First-principles data

According to PBEsol, the (100) surface of Cd6SSe4Te (C2) (12.9 Å film) has an electron affinity of 4.47 eV.